Relaxed structures from a DFT study of TaAl3 (I4/mmm); D022 structure, under a constant hydrostatic tension of 2 GPa, in tension along [100]

They can include metastable forms, forms that only their symmetry keeps from distorting, and reference structures, such as a clean host or a free molecule. Many lattices were held, and may come from another functional.

The crystal (TaAl3), relaxed in r2SCAN with its tensile strain held at 1% and its other strains free, under a hydrostatic tension of 2 GPa:
{"group": "Immm", "cell": {"a": 3.838, "b": 3.889, "c": 8.527}, "sites": [["Al", "2a", 0, 0, 0], ["Al", "4j", 0, 0.5, 0.2499], ["Ta", "2c", 0, 0, 0.5]]}

The crystal (TaAl3), relaxed in r2SCAN with its tensile strain held at 2.5% and its other strains free, under a hydrostatic tension of 2 GPa:
{"group": "Immm", "cell": {"a": 3.819, "b": 3.947, "c": 8.515}, "sites": [["Al", "2a", 0, 0, 0], ["Al", "4j", 0, 0.5, 0.2496], ["Ta", "2c", 0, 0, 0.5]]}

The crystal (TaAl3), relaxed in r2SCAN with its tensile strain held at 5% and its other strains free, under a hydrostatic tension of 2 GPa:
{"group": "Immm", "cell": {"a": 3.791, "b": 4.043, "c": 8.5}, "sites": [["Al", "2a", 0, 0, 0], ["Al", "4j", 0, 0.5, 0.2492], ["Ta", "2c", 0, 0, 0.5]]}

The crystal (TaAl3), relaxed in r2SCAN with its tensile strain held at 7.5% and its other strains free, under a hydrostatic tension of 2 GPa:
{"group": "Immm", "cell": {"a": 3.763, "b": 4.14, "c": 8.491}, "sites": [["Al", "2a", 0, 0, 0], ["Al", "4j", 0, 0.5, 0.2486], ["Ta", "2c", 0, 0, 0.5]]}

The crystal (TaAl3), relaxed in r2SCAN with its tensile strain held at 10% and its other strains free, under a hydrostatic tension of 2 GPa:
{"group": "Immm", "cell": {"a": 3.728, "b": 4.236, "c": 8.495}, "sites": [["Al", "2a", 0, 0, 0], ["Al", "4j", 0, 0.5, 0.2482], ["Ta", "2c", 0, 0, 0.5]]}

The crystal (TaAl3), relaxed in r2SCAN with its tensile strain held at 12.5% and its other strains free, under a hydrostatic tension of 2 GPa:
{"group": "Immm", "cell": {"a": 3.687, "b": 4.332, "c": 8.514}, "sites": [["Al", "2a", 0, 0, 0], ["Al", "4j", 0, 0.5, 0.2477], ["Ta", "2c", 0, 0, 0.5]]}

The crystal (TaAl3), relaxed in r2SCAN with its tensile strain held at 13.75% and its other strains free, under a hydrostatic tension of 2 GPa:
{"group": "Immm", "cell": {"a": 3.653, "b": 4.38, "c": 8.539}, "sites": [["Al", "2a", 0, 0, 0], ["Al", "4j", 0, 0.5, 0.2477], ["Ta", "2c", 0, 0, 0.5]]}

The crystal (TaAl3), relaxed in r2SCAN with its tensile strain held at 17.5% and its other strains free, under a hydrostatic tension of 2 GPa:
{"group": "Immm", "cell": {"a": 3.112, "b": 4.525, "c": 9.126}, "sites": [["Al", "2a", 0, 0, 0], ["Al", "4j", 0, 0.5, 0.2521], ["Ta", "2c", 0, 0, 0.5]]}

The crystal (TaAl3), relaxed in r2SCAN with its tensile strain held at 16.25% and its other strains free, under a hydrostatic tension of 2 GPa:
{"group": "Immm", "cell": {"a": 3.527, "b": 4.477, "c": 8.66}, "sites": [["Al", "2a", 0, 0, 0], ["Al", "4j", 0, 0.5, 0.2483], ["Ta", "2c", 0, 0, 0.5]]}

The crystal (TaAl3), relaxed in r2SCAN with its tensile strain held at 15.62% and its other strains free, under a hydrostatic tension of 2 GPa:
{"group": "Immm", "cell": {"a": 3.589, "b": 4.452, "c": 8.596}, "sites": [["Al", "2a", 0, 0, 0], ["Al", "4j", 0, 0.5, 0.2478], ["Ta", "2c", 0, 0, 0.5]]}

The crystal (TaAl3), relaxed in r2SCAN with its tensile strain held at 15% and its other strains free, under a hydrostatic tension of 2 GPa:
{"group": "Immm", "cell": {"a": 3.615, "b": 4.428, "c": 8.571}, "sites": [["Al", "2a", 0, 0, 0], ["Al", "4j", 0, 0.5, 0.2477], ["Ta", "2c", 0, 0, 0.5]]}

The crystal (TaAl3), relaxed in PBEsol with its tensile strain held at 1% and its other strains free, under a hydrostatic tension of 2 GPa:
{"group": "Immm", "cell": {"a": 3.836, "b": 3.887, "c": 8.536}, "sites": [["Al", "2a", 0, 0, 0], ["Al", "4j", 0, 0.5, 0.2499], ["Ta", "2c", 0, 0, 0.5]]}

The crystal (TaAl3), relaxed in PBEsol with its tensile strain held at 2.5% and its other strains free, under a hydrostatic tension of 2 GPa:
{"group": "Immm", "cell": {"a": 3.816, "b": 3.945, "c": 8.524}, "sites": [["Al", "2a", 0, 0, 0], ["Al", "4j", 0, 0.5, 0.2496], ["Ta", "2c", 0, 0, 0.5]]}

The crystal (TaAl3), relaxed in PBEsol with its tensile strain held at 5% and its other strains free, under a hydrostatic tension of 2 GPa:
{"group": "Immm", "cell": {"a": 3.786, "b": 4.041, "c": 8.509}, "sites": [["Al", "2a", 0, 0, 0], ["Al", "4j", 0, 0.5, 0.2491], ["Ta", "2c", 0, 0, 0.5]]}

The crystal (TaAl3), relaxed in PBEsol with its tensile strain held at 7.5% and its other strains free, under a hydrostatic tension of 2 GPa:
{"group": "Immm", "cell": {"a": 3.755, "b": 4.138, "c": 8.503}, "sites": [["Al", "2a", 0, 0, 0], ["Al", "4j", 0, 0.5, 0.2487], ["Ta", "2c", 0, 0, 0.5]]}

The crystal (TaAl3), relaxed in PBEsol with its tensile strain held at 10% and its other strains free, under a hydrostatic tension of 2 GPa:
{"group": "Immm", "cell": {"a": 3.719, "b": 4.234, "c": 8.51}, "sites": [["Al", "2a", 0, 0, 0], ["Al", "4j", 0, 0.5, 0.2483], ["Ta", "2c", 0, 0, 0.5]]}

The crystal (TaAl3), relaxed in PBEsol with its tensile strain held at 12.5% and its other strains free, under a hydrostatic tension of 2 GPa:
{"group": "Immm", "cell": {"a": 3.674, "b": 4.33, "c": 8.532}, "sites": [["Al", "2a", 0, 0, 0], ["Al", "4j", 0, 0.5, 0.248], ["Ta", "2c", 0, 0, 0.5]]}

The crystal (TaAl3), relaxed in PBEsol with its tensile strain held at 15% and its other strains free, under a hydrostatic tension of 2 GPa:
{"group": "Immm", "cell": {"a": 3.564, "b": 4.426, "c": 8.629}, "sites": [["Al", "2a", 0, 0, 0], ["Al", "4j", 0, 0.5, 0.2486], ["Ta", "2c", 0, 0, 0.5]]}

The crystal (TaAl3), relaxed in PBEsol with its tensile strain held at 14.37% and its other strains free, under a hydrostatic tension of 2 GPa:
{"group": "Immm", "cell": {"a": 3.603, "b": 4.402, "c": 8.592}, "sites": [["Al", "2a", 0, 0, 0], ["Al", "4j", 0, 0.5, 0.2483], ["Ta", "2c", 0, 0, 0.5]]}

The crystal (TaAl3), relaxed in PBEsol with its tensile strain held at 13.75% and its other strains free, under a hydrostatic tension of 2 GPa:
{"group": "Immm", "cell": {"a": 3.627, "b": 4.378, "c": 8.571}, "sites": [["Al", "2a", 0, 0, 0], ["Al", "4j", 0, 0.5, 0.2482], ["Ta", "2c", 0, 0, 0.5]]}

The crystal (TaAl3), relaxed in PBEsol with its tensile strain held at 13.29% and its other strains free, under a hydrostatic tension of 2 GPa:
{"group": "Immm", "cell": {"a": 3.644, "b": 4.36, "c": 8.557}, "sites": [["Al", "2a", 0, 0, 0], ["Al", "4j", 0, 0.5, 0.2481], ["Ta", "2c", 0, 0, 0.5]]}

The crystal (TaAl3), relaxed in RPBE with its tensile strain held at 1% and its other strains free, under a hydrostatic tension of 2 GPa:
{"group": "Immm", "cell": {"a": 3.889, "b": 3.941, "c": 8.647}, "sites": [["Al", "2a", 0, 0, 0], ["Al", "4j", 0, 0.5, 0.2499], ["Ta", "2c", 0, 0, 0.5]]}

The crystal (TaAl3), relaxed in RPBE with its tensile strain held at 2.5% and its other strains free, under a hydrostatic tension of 2 GPa:
{"group": "Immm", "cell": {"a": 3.87, "b": 4.0, "c": 8.635}, "sites": [["Al", "2a", 0, 0, 0], ["Al", "4j", 0, 0.5, 0.2497], ["Ta", "2c", 0, 0, 0.5]]}

The crystal (TaAl3), relaxed in RPBE with its tensile strain held at 5% and its other strains free, under a hydrostatic tension of 2 GPa:
{"group": "Immm", "cell": {"a": 3.842, "b": 4.097, "c": 8.62}, "sites": [["Al", "2a", 0, 0, 0], ["Al", "4j", 0, 0.5, 0.2492], ["Ta", "2c", 0, 0, 0.5]]}

The crystal (TaAl3), relaxed in RPBE with its tensile strain held at 7.5% and its other strains free, under a hydrostatic tension of 2 GPa:
{"group": "Immm", "cell": {"a": 3.812, "b": 4.195, "c": 8.613}, "sites": [["Al", "2a", 0, 0, 0], ["Al", "4j", 0, 0.5, 0.2488], ["Ta", "2c", 0, 0, 0.5]]}

The crystal (TaAl3), relaxed in RPBE with its tensile strain held at 10% and its other strains free, under a hydrostatic tension of 2 GPa:
{"group": "Immm", "cell": {"a": 3.778, "b": 4.292, "c": 8.617}, "sites": [["Al", "2a", 0, 0, 0], ["Al", "4j", 0, 0.5, 0.2484], ["Ta", "2c", 0, 0, 0.5]]}

The crystal (TaAl3), relaxed in RPBE with its tensile strain held at 12.5% and its other strains free, under a hydrostatic tension of 2 GPa:
{"group": "Immm", "cell": {"a": 3.727, "b": 4.39, "c": 8.644}, "sites": [["Al", "2a", 0, 0, 0], ["Al", "4j", 0, 0.5, 0.2482], ["Ta", "2c", 0, 0, 0.5]]}

The crystal (TaAl3), relaxed in RPBE with its tensile strain held at 15% and its other strains free, under a hydrostatic tension of 2 GPa:
{"group": "Immm", "cell": {"a": 3.622, "b": 4.488, "c": 8.738}, "sites": [["Al", "2a", 0, 0, 0], ["Al", "4j", 0, 0.5, 0.2487], ["Ta", "2c", 0, 0, 0.5]]}

The crystal (TaAl3), relaxed in RPBE with its tensile strain held at 14.37% and its other strains free, under a hydrostatic tension of 2 GPa:
{"group": "Immm", "cell": {"a": 3.666, "b": 4.463, "c": 8.695}, "sites": [["Al", "2a", 0, 0, 0], ["Al", "4j", 0, 0.5, 0.2484], ["Ta", "2c", 0, 0, 0.5]]}

The crystal (TaAl3), relaxed in RPBE with its tensile strain held at 13.75% and its other strains free, under a hydrostatic tension of 2 GPa:
{"group": "Immm", "cell": {"a": 3.685, "b": 4.439, "c": 8.679}, "sites": [["Al", "2a", 0, 0, 0], ["Al", "4j", 0, 0.5, 0.2484], ["Ta", "2c", 0, 0, 0.5]]}
